S solute at the Σ3 (112)[1-10] STGB in fcc Cu, one impurity atom per 0.63 nm² | r2SCAN (remark: this method missed its lab check) | energy change on moving the solute from a substitutional site in bulk Cu to the most stable segregation site: -0.50 eV